Computed values

| Crystal | Case | Method | Remark | Shortest Be-Cu distance from the solute [Å] | Shortest Be-Ta distance from the solute [Å] | Voronoi volume of the Be solute [Å³] |
|---|---|---|---|---|---|---|
| Be at the coincidence interface of Cu(111) with bcc Ta(110) | most stable site, one solute atom per 0.78 nm², matched at 14:10 surface cells, rotated by 10.2°, Ta strained by 3.1% and -2.7% | r2SCAN | an idealized interface, with no sites tried inside the Ta | 2.26 | 2.55 | 10.7 |